Computed values

formula; symmetry; case; functional; result
SnPd2Y; P63/mmc; neutral antisite tin on the yttrium sublattice, 32-atom simulation cell; HSEsol; density of states within about 0.4 eV of the Fermi level 0.332 states/eV per atom
(100) Ga3RhCa surface; I4mm; 8.4 Å thick layer; PBEsol; work function 3.56 eV